Calculated properties

CuPdAu2In (space group P3m1) was studied in PET-OMat-S (machine-learned potential), where its cell volume per atom equals 18.6 Å³/atom.
Pb4Sn4S2Te5Se (space group P2/m) was studied in PET-OMat-S (machine-learned potential), where its cell volume per atom equals 31.3 Å³/atom.
Ca2Ti2As2OCl2 (space group I4/mmm) (-0.75% biaxial strain in the (001) plane) was studied in PBEsol+DMFT, where its highest long-lived on-site d-electron moment in the paramagnetic (PM) phase equals 0.306 μB, its maximum instantaneous local moment of a d shell equals 1.492 μB and its quasiparticle mass renormalisation equals 1.409.
Within r2SCAN+D3(BJ), C7H3F2As (space group P21/m) is found to have a Voigt–Reuss–Hill shear modulus of 3.04 GPa, a VRH Young's modulus of 8.05 GPa and a Hill-averaged Poisson ratio of 0.325.